{"compound": "diamond (carbon)", "system": "(110) surface plane, H-terminated 15.1 Å slab", "method": "HSE06@PBE", "IP [eV]": 3.5}
{"compound": "BiSbTe₃", "space_group": "R3m, No. 160", "system": "nanosheet, 1-layer slab", "method": "r2SCAN+rVV10", "remark": "doubtful", "IP [eV]": 5.2}
{"compound": "AlGa₅Se₆", "system": "neutral Se_Ga (site 3 of 3) in a sheet, supercell of 36 atoms", "method": "DFT (PBE)", "remark": "doubtful", "IP [eV]": 5.2}
{"compound": "HfSnO₄(001) surface", "space_group": "P2₁/c, No. 14", "system": "10.7 Å thin film", "method": "r2SCAN+rVV10", "IP [eV]": 7.0}
{"compound": "vacancy-ordered double perovskite Cs2SnCl6", "space_group": "Fm-3m", "system": "(111) surface, 17.9 Å film", "method": "r2SCAN meta-GGA", "IP [eV]": 7.1}
{"compound": "Pb₂CdS₂Se(101̄0) surface", "space_group": "P3̄m1, No. 164", "system": "10.7 Å thin film", "method": "DFT-LDA", "IP [eV]": 5.2}
{"compound": "MgHgSeTe(112̄0) surface", "space_group": "P3m1, No. 156", "system": "8.9 Å thin film", "method": "DFT (PBE)", "IP [eV]": 5.7}
{"compound": "Sn₂GeSe₆", "space_group": "P3̄1m, No. 162", "system": "nanosheet, 2-layer stack", "method": "PBE+D3(BJ)", "IP [eV]": 5.8}
{"compound": "WAsBr", "space_group": "P6₃mc, No. 186", "system": "nanosheet, 1-layer slab", "method": "PBE0@PBE", "remark": "doubtful", "IP [eV]": 6.5}
{"compound": "PbSnSSe(112̄0) surface", "space_group": "R3m, No. 160", "system": "6.3 Å thin film", "method": "HSE06 hybrid DFT", "IP [eV]": 4.4}
{"compound": "BiSbSeTe₂", "space_group": "R3m, No. 160", "system": "nanosheet, 1-layer slab", "method": "DFT-LDA", "remark": "doubtful", "IP [eV]": 5.8}
{"compound": "1T-PtSe2", "space_group": "P-3m1", "system": "sheet, 1 layer", "method": "DFT-LDA", "IP [eV]": 5.9}
{"compound": "ordered MgS₀.₂₅Se₀.₇₅(112̄0) surface", "space_group": "P6̄m2, No. 187", "system": "11.1 Å thin film", "method": "revTPSS", "IP [eV]": 5.4}
{"compound": "3R-MoSe2", "space_group": "R3m", "system": "sheet, 1 layer", "method": "rev-vdW-DF2", "IP [eV]": 5.4}
{"compound": "ordered W₀.₅Mo₀.₅O₃", "space_group": "Pmn2₁, No. 31", "system": "nanosheet, 2-layer stack", "method": "rev-vdW-DF2", "IP [eV]": 9.0}
{"compound": "BiSb₃Te₆", "space_group": "Pm, No. 6", "system": "nanosheet, 2-layer stack", "method": "PBE+D3(BJ)", "IP [eV]": 4.7}
{"compound": "ordered Sn₀.₅Si₀.₅O₂(100) surface", "space_group": "Pmn2₁, No. 31", "system": "8.9 Å thin film", "method": "HSE06@PBE", "IP [eV]": 7.8}
{"compound": "HgZn₂Te₃(112̄0) surface", "space_group": "P3m1, No. 156", "system": "8.8 Å thin film", "method": "DFT (PBEsol)", "IP [eV]": 5.1}
{"compound": "InAlPSb(112̄0) surface", "space_group": "R3m, No. 160", "system": "8.5 Å thin film", "method": "r2SCAN meta-GGA", "IP [eV]": 5.3}
{"compound": "rock-salt sodium iodide(110) surface", "system": "6.8 Å thin film", "experimental value": "NaI (Fm-3m): ionisation energy 7.26 eV (photoelectric threshold)", "method": "HSE06 hybrid DFT", "IP [eV]": 6.1}
{"compound": "ZnO (zinc(II) oxide)", "system": "(101̄0)-oriented film, with a thickness of about 8 Å", "method": "PBEsol+D3", "IP [eV]": 5.9}
{"compound": "BaSrF₂Cl₂(110) surface", "space_group": "Imma, No. 74", "system": "6.5 Å thin film", "method": "PBE+D4", "IP [eV]": 6.5}
{"compound": "α-quartz silicon dioxide(0001) surface", "space_group": "P3₂21, No. 154", "system": "7.3 Å thin film", "experimental value": "SiO2 (amorphous): ionisation energy 9.4 eV", "method": "r2SCAN meta-GGA", "IP [eV]": 8.8}
{"compound": "2H-aluminium phosphide(101̄0) surface", "system": "13.4 Å thin film", "method": "r2SCAN+D4", "IP [eV]": 5.9}
{"compound": "In2TeS", "space_group": "Pmn21", "system": "(110) surface, 7.8 Å film", "method": "HSE06@PBE", "IP [eV]": 5.7}
{"compound": "WSSe", "space_group": "R3m", "system": "sheet, 1 layer", "method": "PBE+D3(BJ)", "remark": "doubtful", "IP [eV]": 5.0}
{"compound": "InGaZnO₄ (IGZO)", "space_group": "R3m, No. 160", "system": "(112̄0) surface plane, 8.2 Å thin film", "method": "DFT-LDA", "IP [eV]": 6.3}
{"compound": "ordered PbS₀.₈Te₀.₂(112̄0) surface", "space_group": "R3̄m, No. 166", "system": "4.3 Å thin film", "method": "optB86b-vdW", "IP [eV]": 5.0}
{"compound": "CuPt-ordered In₀.₅Al₀.₅P(112̄0) surface", "system": "8.1 Å thin film", "method": "PBEsol+D3(BJ)", "IP [eV]": 5.4}
{"compound": "CsK3Cl4", "space_group": "R-3m", "system": "(11-20) surface, 4.6 Å film", "method": "DFT (PBE)", "IP [eV]": 5.9}
{"compound": "NaLuO₂(001) surface", "space_group": "I4₁/amd, No. 141", "system": "7.5 Å thin film", "method": "vdW-DF-C09", "IP [eV]": 4.2}
{"compound": "MgZnO2", "space_group": "P4/mmm", "system": "(110) surface, 6.3 Å film", "method": "DFT-LDA", "IP [eV]": 4.7}